{"formula": "VCrKF₆", "sg": "F-43m", "xc": "PBE", "density [g/cm³]": 3.31, "energy above competing phases [meV/atom]": 59, "cohesive energy [eV/atom]": 4.59}
{"formula": "AlCrP₂", "sg": "I-42d", "xc": "PBE", "density [g/cm³]": 2.88, "energy above competing phases [meV/atom]": 400, "cohesive energy [eV/atom]": 3.82, "states at Fermi level [per eV per atom]": 0.36}